We ran PET-OMAD-S (machine-learned potential) on AlGa5Sb3As3 (space group No. 156) and found that its lowest zone-centre optic mode frequency (negative when imaginary) is 30.43 cm^-1.
We ran HSE06+D3(BJ) on C10H16N2O3Se4 (space group No. 15) and found that its lowest zone-centre optic mode frequency (negative when imaginary) is 13.78 cm^-1.
We ran Stillinger-Weber (force field) on Cd6HgTe7 (space group No. 119) and found that its lowest zone-centre optic mode frequency (negative when imaginary) is 27.22 cm^-1.
When Y3Ga2N5 (space group No. 12) is calculated with SevenNet-l3i5 (machine-learned potential), the lowest zone-centre optic mode frequency (negative when imaginary) is -215.8 cm^-1.